Sn2S3Se (R-3m) | MACE-MPA-0+D3(BJ) (machine-learned potential) | elastic stiffness coefficient c44 26.29 GPa | Poisson's ratio (Hill) 0.256 | longitudinal wave speed cL in a polycrystal 4.200 km/s | speed of sound (shear waves, polycrystal) 2.405 km/s | Debye temperature from elastic wave velocities 277.8 K
FeBiSbTe4 (R3m), sheet, 1 layer | optB88-vdW | work function φ 4.46 eV
L10 GaTi, (101) slab, 9.1 Å thick | SCAN | work function φ 4.44 eV
Ni2Co3Si10 (C2/m), (100) slab, 10.9 Å thick | r2SCAN | work function φ 5.02 eV